Calculated properties

CuHg2AlS4 (space group I-4), S vacancy; r2SCAN with HSE06 band edges (remark: further charges may be stable); transition level above valence band (+2/0) 0.46 eV; transition level below conduction band (+2/0) 0.87 eV
SbO2F (space group Cc), S on F's site; HSE06 hybrid DFT (remark: further charges may be stable); transition level above valence band (+3/+1) 1.50 eV; transition level below conduction band (+3/+1) 1.74 eV; transition level above valence band (+1/0) 2.72 eV; transition level below conduction band (+1/0) 0.51 eV; transition level above valence band (0/-1) 2.75 eV; transition level below conduction band (0/-1) 0.49 eV
monoclinic MgBi₂O₄ (space group C2/m), O vacancy, Wyckoff site 4i, x = 0.38, y = 0, z = 0.55; HSE06 hybrid DFT (remark: further charges may be stable); transition level above valence band (+2/0) 2.55 eV; transition level below conduction band (+2/0) 0.68 eV
tetragonal ordered Cd₀.₂Zn₀.₈Se (space group I4̄m2), substitutional N on the Se site, crystallographic site 4f, (x, y, z) = (0, 0.5, 0.65); r2SCAN with HSE06 band edges; transition level above valence band (0/-1) 0.08 eV; transition level below conduction band (0/-1) 2.03 eV
monoclinic Rh₂BaSi₉ (space group C2/c), substitutional As on the Si site, 4e site (0, 0.75, 0.25); r2SCAN with HSE06 band edges (remark: further charges may be stable); transition level above valence band (+1/0) 0.33 eV; transition level below conduction band (+1/0) 0.01 eV
orthorhombic Mg₂BO₃F (space group Pnma), F vacancy; r2SCAN with HSE06 band edges (remark: further charges may be stable); transition level above valence band (+1/0) 4.22 eV; transition level below conduction band (+1/0) 2.32 eV; transition level above valence band (0/-1) 5.20 eV; transition level below conduction band (0/-1) 1.34 eV
cubic RuVAs (space group F4̄3m), substitutional O on the As site; r2SCAN with HSE06 band edges; transition level above valence band (+1/0) 0.32 eV; transition level below conduction band (+1/0) 0.84 eV; transition level above valence band (0/-1) 0.52 eV; transition level below conduction band (0/-1) 0.64 eV
alpha-molybdenum trioxide (space group Pnma), substitutional F on the O site, direct coordinates 0.09 0.25 0.52, Wyckoff symbol 4c; DD-RSH-CAM (remark: further charges may be stable); transition level above valence band (+1/0) 2.88 eV; transition level below conduction band (+1/0) 1.79 eV; transition level above valence band (0/-1) 4.00 eV; transition level below conduction band (0/-1) 0.67 eV
monoclinic Cd₃Se₂S (space group Cc), substitutional F on the S site; DD-RSH-CAM; transition level above valence band (+1/0) 2.17 eV; transition level below conduction band (+1/0) 0.02 eV
CaCuP (space group P63/mmc), O on P's site; r2SCAN with HSE06 band edges; transition level above valence band (0/-1) 0.26 eV; transition level below conduction band (0/-1) 0.16 eV
monoclinic indium monoselenide, substitutional F on the Se site; DD-RSH-CAM; transition level above valence band (+1/-1) 1.37 eV; transition level below conduction band (+1/-1) 0.31 eV
rhombohedral BaZn₃V₂O₁₀H₂ (space group R3̄m), vanadium antisite on the Zn site; r2SCAN with HSE06 band edges (remark: By its imaginary polar vibration the perfect crystal would distort at 0 K, and these numbers are for the undistorted form); transition level above valence band (0/-1) 4.03 eV; transition level below conduction band (0/-1) 0.63 eV
Ca2VO4Cl (space group Pbcm), Si on V's site; r2SCAN with HSE06 band edges (remark: further charges may be stable); transition level above valence band (0/-1) 1.63 eV; transition level below conduction band (0/-1) 3.30 eV
m-hafnium oxide, Lu-Si pair (Lu_Hf–Si_Hf); PBE0 (remark: some electrons of Lu_Hf–Si_Hf(-2) may be the host's own); transition level above valence band (-1/-2) 5.39 eV
tetragonal silver gallium sulfide, substitutional N on the S site; r2SCAN with HSE06 band edges; transition level above valence band (0/-1) 0.71 eV; transition level below conduction band (0/-1) 1.54 eV
Ca3VN3 (space group Cmcm), interstitial H; HSE06 hybrid DFT; transition level above valence band (+1/0) 0.95 eV; transition level below conduction band (+1/0) 0.94 eV